DFT results

With GGA-PBEsol, we obtain for hexagonal GaTa4GeC2 [P-6m2] an average volume per atom of 14.0 Å³ per atom.
With r²SCAN, we obtain for monoclinic TaAgLi2SeS3 [Cm] (Cm site ordering, fraction of unlike pairs = 50%) a calculated band-gap energy of 0.73 eV.
Calculations on TiCr2NbO8 [C222] (at 3 GPa) with v2-sregTM yield a calculated band-gap energy of 0.00 eV.
With r2SCAN+D3(BJ), we obtain for monoclinic ordered InI0.5Br0.5 [C2/m] (remark: doubtful: it relaxed to a cell whose proportions differ from the given one's by over 8%) an average volume per atom of 39.5 Å³ per atom.